{"compound": "Fe7Si", "space_group": "I4/mmm, no. 139", "system": "(100)-oriented surface, 3.9 Å slab", "method": "PBEsol+SOC", "surface energy per unit area [J/m²]": 2.7}
{"compound": "AcTlSe2", "space_group": "R-3m, no. 166", "system": "(11-20)-oriented surface, 11.3 Å slab", "method": "sX-LDA", "remark": "doubtful: it includes the strain energy of another functional's geometry", "surface energy per unit area [J/m²]": 0.7}
{"compound": "B2 UAs", "system": "(110)-oriented surface, 9.8 Å slab", "method": "HSE06", "remark": "doubtful: it includes the strain energy of another functional's geometry", "surface energy per unit area [J/m²]": 0.8}
{"compound": "La2Mn2CGe2", "space_group": "C2/m, no. 12", "system": "(010)-oriented surface, 10.2 Å slab", "method": "HSE06", "remark": "doubtful: it includes the strain energy of another functional's geometry", "surface energy per unit area [J/m²]": -0.1}